DFT results

1. trigonal stannic oxide (SnO2) (space group P3221), under 8 GPa: HSE06@PBE calculated smallest direct gap 2.482 eV [expt.: SnO2 (P42/mnm): band gap 3.5 eV (n-type electrode)]
2. tin(IV) sulfide (SnS2), 2D sheet, in-plane ε_xx = ε_yy = +1.5%: HSE06@PBE calculated smallest direct gap 2.681 eV
3. GeBiSbTe4, 2D sheet: HSE06 calculated smallest direct gap 1.308 eV
4. trigonal GaAl2Sb3 (space group P3m1): HSE06@PBE calculated smallest direct gap 1.128 eV
5. SnSb2Se2Te2, 2D sheet: HSE06 calculated smallest direct gap 0.672 eV
6. cubic LaAlO3 (space group Pm-3m), at 6 GPa: LDA calculated smallest direct gap 3.575 eV [expt.: LaAlO3 (perovskite, R-3c) at ambient pressure: band gap 5.6 eV]
7. hafnium disulphide (HfS2), 2D sheet: HSE06@PBE calculated smallest direct gap 3.184 eV
8. orthorhombic ordered SnS1.5Se0.5 (space group Ima2), (001) plane strained biaxially by +1%, remaining dimensions unchanged: HSE06@PBE calculated smallest direct gap 1.537 eV
9. orthorhombic SnSi2O6 (space group C222): HSEsol calculated smallest direct gap 5.086 eV
10. orthorhombic gallium vanadate (GaVO4) (space group Cmmm): PBEsol calculated smallest direct gap 0.400 eV
11. trigonal MgCdPI (space group P3m1), (0001) in-plane biaxial strain of +1%: GW (G0W0 from PBE) calculated smallest direct gap 1.114 eV
12. HAlO2 (space group Pa-3), +2.4% uniaxial strain along [001]: r2SCAN calculated smallest direct gap 6.220 eV